At the PET-OMAD-S (machine-learned potential) level, BeGeP4SnZn (space group I-4, #82) shows an arithmetic mean of the Voigt and Reuss shear moduli of 45.71 GPa, a Hill-averaged Young's modulus of 114.6 GPa, an elastic stiffness c11 of 116.7 GPa, an elastic stiffness c12 of 56.02 GPa, an elastic stiffness c13 of 56.97 GPa and an elastic stiffness c33 of 125.5 GPa.
According to PBEsol, Gd7I12Ru (space group R-3, #148) has an enthalpy of formation of -1.46 eV atom⁻¹.
At the PBEsol level, Sc2Ga3AlN6 (space group Cmmm) shows an incompressibility of 219 GPa.
According to HISS, a Ni substitutional on Zn (Ni_Zn) (site 3 of 3) in AlCa2Ge3Zn4 (space group P-4m2, #115) (1 in 16) has an electronic density of states near the Fermi level (within about 0.4 eV) of 0.159 states/eV per atom.
At the OFR2 level, MnO6Pd2 (space group P-31m, #162) shows a conduction-band effective mass of 0.75 m_0.
According to r2SCAN, a neutral Al vacancy (V_Al) (site 1 of 2) in Al2BaPt (space group R3m, #160) (32-atom cell) has an electronic density of states near the Fermi level (within about 0.4 eV) of 0.622 states/eV per atom.
According to r2SCAN, a Se substitutional on P (Se_P) in OP2S3Sc6 (space group P-1, #2) (1 in 6) has an electronic density of states near the Fermi level (within about 0.4 eV) of 0.407 states/eV per atom.
According to PBEsol, a S substitutional on Se (S_Se) (next to 1 Cr, 3 Na and 2 Sc) in CrNa2ScSe4 (space group P2/m, #10) (1 in 16) has a total spin magnetic moment of the cell of 12 Bohr magnetons and a largest atomic spin magnetic moment of 2.919 Bohr magnetons.